Calculated properties

At the PBEsol ΔSCF on r²SCAN+rVV10 geometries level, a surface Si atom (bonded to 3 N, and to C of the adsorbate; 0.2 Å below the adsorbate-free surface's top heavy atom; one of 2 alike) beside reacted SiH3(NiPr2) (split into C6H14NSi (on N and Si), H (on Si) and 2 × H (on N)) on beta-Si3N4 (0001) (clean surface) (surface coverage 0.67 nm⁻²) (remark: its lab check passed, but had no case like this; the surface is metastable, as it has a lower form; other products may be lower) shows a Si 2p3/2 core-level binding energy (CLBE, from the surface's pre-adsorption vacuum level, aligned to one measured peak) of 106.89 eV and a silicon 2p3/2 core-electron binding energy shift (ΔCEBE) from the same level in the substrate of 0.16 eV.